First-principles data

| compound | symmetry | case | method | remark | result | lab value |
|---|---|---|---|---|---|---|
| Tl₄TeSe₄ | C2/m, no. 12 | - | r2SCAN+rVV10 | - | mean Bader basin volume (Tl) 30.0 Å³; mean Bader basin volume (Te) 22.8 Å³; mean Bader basin volume (Se) 29.7 Å³ | - |
| Ba₂Sc₂Sb₂As | I4/mmm, no. 139 | Mössbauer signal from 121Sb nuclei | r2SCAN+rVV10 | - | isomer shift against InSb (Sb) 1.12 mm/s; quadrupole coupling (Sb) 1.03 mm/s; field gradient Vzz (Sb) -2.36 ×10²¹ V/m²; field gradient's asymmetry (Sb) 0.00 | - |
| Ba₂SrV₂O₈ | R3̄m, no. 166 | - | r2SCAN | - | mean Bader charge (Ba) 1.62 e; mean Bader charge (Sr) 1.70 e; mean Bader charge (V) 2.23 e; mean Bader charge (O) -1.18 e | - |
| Cu₃RhO₆ | R3, no. 146 | - | r2SCAN | - | elastic constant (C15) 9.6 GPa | - |
| SrTi₃Bi₄ | Fmmm, no. 69 | - | r2SCAN+rVV10 | - | reflectance (450 nm) 44 %; reflectance (550 nm) 47 %; reflectance (633 nm) 55 %; reflectance (650 nm) 56 % | - |
| MgRuZn₂ | P4/mmm, no. 123 | - | r2SCAN | - | quadrupole coupling size (Ru) 39.1 MHz; highest NQR line (Ru) 11.7 MHz; field gradient Vzz (Zn) 5.96 ×10²¹ V/m²; field gradient's asymmetry (Zn) 0.11; quadrupole coupling size (Zn) 17.6 MHz; highest NQR line (Zn) 5.26 MHz | - |
| Bi2ZrS5 | Cmcm | - | r2SCAN+rVV10 | - | quadrupole coupling size (Zr) 31.5 MHz; highest NQR line (Zr) 8.56 MHz | - |
| Tm₆ReO₁₂ | R3̄, no. 148 | - | r2SCAN | - | site moments without 4f moments (Re) 0.46 μB | - |
| LaInS₃ | P2₁/m, no. 11 | - | r2SCAN+rVV10 | - | energy above hull 105 meV/atom; cohesive energy 4.78 eV/atom; density 4.42 g/cm³ | LaInS3 (orthorhombic, Pbam): density 4.65 g/cm³ (directly measured density) |
| tetragonal CsAgCl₂ | - | - | r2SCAN+rVV10 shifted to the HSE06 gap | - | refractive index at long wavelengths 1.76; electronic permittivity 3.11; refractive index at 589 nm 1.79; birefringence at long wavelengths 0.004; birefringence at 589 nm 0.002; Abbe number 35 | - |
| U₂Ga₃Al | P6₃/mmc, no. 194 | - | r2SCAN | - | unscreened plasma energy of free electrons 2.36 eV; least unscreened plasma energy over polarisations 2.27 eV; lowest plasmon 14.83 eV; sunlight absorbed by an opaque piece 40 %; daylight through a 10 nm film 15 %; width of hyperbolic range 0.00 eV | - |
| BaSrAu₂In₂ | P3̄m1, no. 164 | - | r2SCAN | - | electrons per atom (filled shells, In 5p) 2.7; band centre from the Fermi level (filled shells, In 5p) -1.89 eV | - |
| Y₂CoPtAl₄ | Amm2, no. 38 | - | r2SCAN | - | width of hyperbolic range 0.00 eV; mean interband ε2 from 800 to 2500 nm 26 | - |
| Ba₆Au₅ | Immm, no. 71 | - | r2SCAN | - | elastic constant (C44) 9.5 GPa; elastic constant (C55) 18.2 GPa; elastic constant (C66) 9.6 GPa | - |
| BaAg₂Zn₃ | P6/mmm, no. 191 | - | r2SCAN | - | plasma frequency 5.43 eV; rms Fermi velocity 7.00 ×10⁵ m/s; resistivity times mean free path 12.9 ×10⁻¹⁶ Ω m²; lowest plasma frequency 4.67 eV; highest plasma frequency 6.71 eV; resistivity times mean free path along best axis 9.19 ×10⁻¹⁶ Ω m² | - |
| Ti₃Pd₄As₄ | I4̄2m, no. 121 | - | r2SCAN | - | bulk modulus 127 GPa | - |
| MnCo5 | Cmmm | - | r2SCAN | - | states at the Fermi level per eV per atom of its element (Mn 3d) 0.32; states at the Fermi level per eV per atom of its element (Co 3d) 0.75 | - |
| Ca3Au4Sn2 | C2/m | - | r2SCAN | - | plasma frequency 4.07 eV; rms Fermi velocity 6.27 ×10⁵ m/s; resistivity times mean free path 19.8 ×10⁻¹⁶ Ω m²; lowest plasma frequency 2.84 eV; highest plasma frequency 5.17 eV; resistivity times mean free path along best axis 12.0 ×10⁻¹⁶ Ω m² | - |
| Rb₂Li₃AlO₄ | Ibam, no. 72 | - | r2SCAN | - | hole mass (along b) 1.7 m_e; hole mass (along a) 3.3 m_e; hole mass (along c) 4.6 m_e | - |
| Mg₆PdIn | P4/mmm, no. 123 | - | r2SCAN | - | colour CIELAB (L*) 91; colour CIELAB (a*) 0.00; colour CIELAB (b*) 0.00; colour CIELAB (C*) 0.00 | - |
| Mg₂Pd₃P₂ | C2/m, no. 12 | - | r2SCAN | - | bulk modulus 117 GPa | - |
| NaNiAsO₄ | R3̄, no. 148 | - | r2SCAN+U | - | field gradient Vzz (Na) -1.77 ×10²¹ V/m²; field gradient's asymmetry (Na) 0.00; quadrupole coupling size (Na) 4.44 MHz; highest NQR line (Na) 2.22 MHz; field gradient Vzz (Ni) -0.121 ×10²¹ V/m²; field gradient's asymmetry (Ni) 0.04 | - |
| C₁₆H₂₀NiO₁₀ | P1̄, no. 2 | - | r2SCAN+rVV10 shifted to the HSE06 gap | - | refractive index at 589 nm (at 48° from a) 1.54; refractive index at 589 nm (at 33° from b) 1.88; refractive index at 589 nm (at 38° from c) 2.08 | - |
| IrPd₂Ga₈ | C2/m, no. 12 | - | r2SCAN | - | computed band gap 0.00 eV | - |
| VCrAs2 | Pmc21 | - | r2SCAN | - | nearest neighbours (V–As) 2.49 Å; nearest neighbours (Cr–As) 2.52 Å | - |
| Ba3PuNb2O9 | P-3m1 | - | r2SCAN | - | volume 15.1 Å³ per atom | - |
| Sc₄SbTe₃ | I4/mmm, no. 139 | - | r2SCAN+rVV10 | metallic, and in good metals electrons carry most of the heat | electronic thermal conductivity by Wiedemann Franz at 300 K (r2SCAN) 19 W/(m K); bulk over shear modulus 1.89; longitudinal sound speed 4.59 km/s; transverse sound speed 2.56 km/s; mean sound speed 2.85 km/s; Debye temperature 289 K; minimum lattice thermal conductivity 0.63 W/(m K) | - |
| Zr₆Rh₁₆Si₇ | Fm3̄m, no. 225 | - | r2SCAN | - | reflectance (450 nm) 57 %; reflectance (550 nm) 57 %; reflectance (633 nm) 57 %; reflectance (650 nm) 57 % | - |
| La6AtO12 | R-3 | - | r2SCAN | - | computed band gap 0.00 eV | - |
| Na4BaSi2Se6 | C2 | - | r2SCAN+rVV10 | - | hole mass (at 8° from the normal to the ab plane) 1.2 m_e; hole mass (along b) 2.3 m_e; hole mass (at 8° from a) 6.0 m_e | - |
| Sn₂SeCl₂ | R3̄m, no. 166 | - | r2SCAN+rVV10 | - | mean Bader basin volume (Sn) 23.3 Å³; mean Bader basin volume (Se) 31.2 Å³; mean Bader basin volume (Cl) 32.1 Å³ | - |
| Cs₂SbHCl₆ | Cm, no. 8 | Mössbauer signal from 121Sb nuclei | r2SCAN+rVV10 | - | isomer shift against InSb (Sb) -8.70 mm/s; quadrupole coupling (Sb) 4.37 mm/s; field gradient Vzz (Sb) -9.97 ×10²¹ V/m²; field gradient's asymmetry (Sb) 0.58 | - |